Computed values

1. magnesium tungsten oxide (MgWO₄) (Cmmm): an optimally tuned hybrid (PBE-based) optimally tuned short-range exact-exchange fraction 23.3 %, Wannier function spread (tuning orbital) 1.13 Å²
2. zinc blende cuprous bromide: an optimally tuned hybrid (PBE-based) optimally tuned short-range exact-exchange fraction 31.2 %, Wannier function spread (tuning orbital) 1.67 Å²
3. silver titanate (Ag₂TiO₃) (C2/c): an optimally tuned hybrid (PBE-based) optimally tuned short-range exact-exchange fraction 38.0 %, Wannier function spread (tuning orbital) 0.74 Å²
4. ordered Ba₁.₅Sr₀.₅SnO₃ (P3̄m1): an optimally tuned hybrid (PBE-based) optimally tuned short-range exact-exchange fraction 23.8 %, Wannier function spread (tuning orbital) 3.64 Å²
5. Cu2ZrSe3 (C2/m): an optimally tuned hybrid (PBE-based) optimally tuned short-range exact-exchange fraction 29.7 %, Wannier function spread (tuning orbital) 2.58 Å²
6. NbAcO₄ (I4₁/a): an optimally tuned hybrid (PBE-based) optimally tuned short-range exact-exchange fraction 24.3 %, Wannier function spread (tuning orbital) 1.14 Å²
7. AlGeO₃ (P3̄1m): an optimally tuned hybrid (PBE-based) optimally tuned short-range exact-exchange fraction 31.4 %, Wannier function spread (tuning orbital) 0.85 Å²
8. SnRbS₄ (P2₁/c): an optimally tuned hybrid (PBE-based) optimally tuned short-range exact-exchange fraction 26.3 %, Wannier function spread (tuning orbital) 2.21 Å²
9. rhombohedral indium sesquioxide: an optimally tuned hybrid (PBE-based) optimally tuned short-range exact-exchange fraction 22.4 %, Wannier function spread (tuning orbital) 1.37 Å²
10. Ga₃O₃N (R3̄m): an optimally tuned hybrid (PBE-based) optimally tuned short-range exact-exchange fraction 22.9 %, Wannier function spread (tuning orbital) 1.68 Å²
11. lanthanum borate (LaBO₃) (Pnma): an optimally tuned hybrid (PBE-based) optimally tuned short-range exact-exchange fraction 31.3 %, Wannier function spread (tuning orbital) 1.16 Å²
12. ZnAl2GeN4 (I-42m): an optimally tuned hybrid (PBE-based) optimally tuned short-range exact-exchange fraction 24.1 %, Wannier function spread (tuning orbital) 1.57 Å²
13. ZrCu₂Ba₂Se₅ (C2/m): an optimally tuned hybrid (PBE-based) optimally tuned short-range exact-exchange fraction 35.8 %, Wannier function spread (tuning orbital) 2.94 Å²
14. PtGeSe (Pca2₁): an optimally tuned hybrid (PBE-based) optimally tuned short-range exact-exchange fraction 17.4 %, Wannier function spread (tuning orbital) 5.10 Å²
15. BeGeN₂ (Pna2₁): an optimally tuned hybrid (PBE-based) optimally tuned short-range exact-exchange fraction 25.2 %, Wannier function spread (tuning orbital) 1.34 Å²
16. monoclinic strontium aluminate: an optimally tuned hybrid (PBE-based) optimally tuned short-range exact-exchange fraction 35.5 %, Wannier function spread (tuning orbital) 0.96 Å²
17. mullite-type Al₄Bi₂O₉: an optimally tuned hybrid (PBE-based) optimally tuned short-range exact-exchange fraction 33.2 %, Wannier function spread (tuning orbital) 1.14 Å²
18. chalcopyrite CuAlSe2 (I-42d): an optimally tuned hybrid (PBE-based) optimally tuned short-range exact-exchange fraction 27.2 %, Wannier function spread (tuning orbital) 3.24 Å²
19. NbLa₂O₅ (C2/m): an optimally tuned hybrid (PBE-based) optimally tuned short-range exact-exchange fraction 20.4 %, Wannier function spread (tuning orbital) 4.84 Å²
20. α-Ga2O3 (R-3c): an optimally tuned hybrid (PBE-based) optimally tuned short-range exact-exchange fraction 25.2 %, Wannier function spread (tuning orbital) 1.19 Å²
21. AgCd2InS4 (Pmn21): an optimally tuned hybrid (PBE-based) optimally tuned short-range exact-exchange fraction 27.6 %, Wannier function spread (tuning orbital) 2.71 Å²
22. W₂K₃N₅ (I4₁): an optimally tuned hybrid (PBE-based) optimally tuned short-range exact-exchange fraction 17.8 %, Wannier function spread (tuning orbital) 1.82 Å²
23. CdZn2S3 (Cc): an optimally tuned hybrid (PBE-based) optimally tuned short-range exact-exchange fraction 31.1 %, Wannier function spread (tuning orbital) 2.82 Å²
24. As₂Te₂S (R3̄m): an optimally tuned hybrid (PBE-based) optimally tuned short-range exact-exchange fraction 17.2 %, Wannier function spread (tuning orbital) 4.76 Å²